Hf$_2$N$_2$Se [P$\bar{3}$m1, No. 164], (10$\bar{1}$1) surface, 11.2 Å thick film; DFT (r2SCAN); average nearest-neighbor distance 2.205 Å; geometric slab thickness excluding atomic radii 9.969 Å; separation of the closest pair of atoms 1.959 Å
scheelite-type yttrium orthovanadate [I4$_1$/a, No. 88], (001) surface, 11.3 Å thick film; DFT (PBE); average nearest-neighbor distance 1.826 Å; geometric slab thickness excluding atomic radii 10.29 Å; separation of the closest pair of atoms 1.705 Å
ordered Zr$_{0.5}$Ti$_{0.5}$O$_2$ [Pmn2$_1$, No. 31], (100) surface, 3.9 Å thick film; DFT (PBEsol); average nearest-neighbor distance 1.836 Å; geometric slab thickness excluding atomic radii 2.454 Å; separation of the closest pair of atoms 1.807 Å
TaO2 [I41/amd], (110) surface, 7.1 Å film; DFT (r2SCAN); average nearest-neighbor distance 1.917 Å; geometric slab thickness excluding atomic radii 6.013 Å; separation of the closest pair of atoms 1.860 Å
ScNbB2 [Pmn21], (100) surface, 9.5 Å film; DFT (PBE); average nearest-neighbor distance 2.072 Å; geometric slab thickness excluding atomic radii 8.299 Å; separation of the closest pair of atoms 1.730 Å
ZB indium phosphide, (110) surface, 10.5 Å thick film; DFT (PBE); average nearest-neighbor distance 2.560 Å; geometric slab thickness excluding atomic radii 8.870 Å; separation of the closest pair of atoms 2.537 Å
body-centered cubic radium, (110) surface, 7.2 Å thick film; DFT (r2SCAN); average nearest-neighbor distance 4.444 Å; geometric slab thickness excluding atomic radii 3.581 Å; separation of the closest pair of atoms 4.444 Å
bcc indium, (001) surface, 7.6 Å thick film; DFT (PBE); average nearest-neighbor distance 3.252 Å; geometric slab thickness excluding atomic radii 5.568 Å; separation of the closest pair of atoms 3.220 Å
L10 MnGa [P4/mmm], (110) surface, 3.8 Å film; DFT (PBE); average nearest-neighbor distance 2.648 Å; geometric slab thickness excluding atomic radii 2.131 Å; separation of the closest pair of atoms 2.648 Å
GaAlO$_3$ [R3m, No. 160], (11$\bar{2}$0) surface, 9.2 Å thick film; DFT (PBEsol); average nearest-neighbor distance 1.844 Å; geometric slab thickness excluding atomic radii 8.993 Å; separation of the closest pair of atoms 1.705 Å
Cu5Al [P2/m], (001) surface, 12.6 Å film; DFT (PBE); average nearest-neighbor distance 2.564 Å; geometric slab thickness excluding atomic radii 10.53 Å; separation of the closest pair of atoms 2.556 Å
corundum-type In2O3 [R-3c], (0001) surface, 4.9 Å film; DFT (PBE); average nearest-neighbor distance 2.053 Å; geometric slab thickness excluding atomic radii 3.183 Å; separation of the closest pair of atoms 2.020 Å
cubic vanadium carbide, (001) surface, 6.2 Å thick film; DFT (PBEsol); average nearest-neighbor distance 1.997 Å; geometric slab thickness excluding atomic radii 4.228 Å; separation of the closest pair of atoms 1.929 Å
monoclinic zirconia, (001) surface, 8.0 Å thick film; DFT (PBE) (remark: doubtful: the cells may differ in a second way, such as a distortion that only some of them made, so their differences needn't come from the stated change); average nearest-neighbor distance 2.004 Å; geometric slab thickness excluding atomic radii 7.300 Å; separation of the closest pair of atoms 1.976 Å
TiWC [P3m1, No. 156], (11$\bar{2}$0) surface, 7.5 Å thick film; DFT (PBEsol); average nearest-neighbor distance 2.053 Å; geometric slab thickness excluding atomic radii 5.968 Å; separation of the closest pair of atoms 1.998 Å
SeS (selenium monosulfide) [P4/mmm, No. 123], (001) surface, 16.5 Å thick film; DFT-LDA; average nearest-neighbor distance 2.594 Å; geometric slab thickness excluding atomic radii 13.81 Å; separation of the closest pair of atoms 2.406 Å
CdI2-type titanium ditelluride, freestanding sheet, 5-layer stack; PBE+D3(BJ); average nearest-neighbor distance 2.750 Å; distance between the outermost atomic planes 29.12 Å; average interlayer spacing 6.404 Å
CoNiGeSi [Pmn2$_1$, No. 31], (010) surface, 5.3 Å thick film; DFT (PBE); average nearest-neighbor distance 2.346 Å; geometric slab thickness excluding atomic radii 4.645 Å; separation of the closest pair of atoms 2.311 Å
SnO2, (100) film, about 7 Å thick, with S for the outermost O; DFT (PBE); average nearest-neighbor distance 2.151 Å; distance between the outermost atomic planes 8.153 Å; shortest interatomic distance between a substituted site and the remainder of the film 2.390 Å
wurtzite CdSe [P63mc], (10-10) surface, 7.4 Å film; DFT (PBEsol); average nearest-neighbor distance 2.566 Å; geometric slab thickness excluding atomic radii 5.516 Å; separation of the closest pair of atoms 2.525 Å
4H-Ag [P63/mmc], (0001) surface, 4.7 Å film; DFT (PBEsol); average nearest-neighbor distance 2.872 Å; geometric slab thickness excluding atomic radii 2.353 Å; separation of the closest pair of atoms 2.872 Å
InNbO4 [P2/c], (001) surface, 5.2 Å film; DFT (PBE); average nearest-neighbor distance 1.915 Å; geometric slab thickness excluding atomic radii 4.310 Å; separation of the closest pair of atoms 1.813 Å
ScAu2, (001) film, about 13 Å thick, with Ag for the outermost Au; DFT (PBE); average nearest-neighbor distance 2.893 Å; distance between the outermost atomic planes 11.99 Å; shortest interatomic distance between a substituted site and the remainder of the film 2.978 Å
PdAg$_2$, slab model of the (001) surface, ~9 Å slab cut parallel to {110} of the cubic parent structure, with Cu occupying the outermost Ag sites; DFT (PBE); average nearest-neighbor distance 2.592 Å; distance between the outermost atomic planes 6.497 Å; shortest interatomic distance between a substituted site and the remainder of the film 2.554 Å